* diamond-cubic germanium, tantalum interstitial, in the lowest form on its migration path: r2SCAN (remark: this method missed its lab check) V_rel (q = +2, EF = VBM) 18.7 Å³, relaxation volume (charge state +2, electron reservoir at the CBM) 33.6 Å³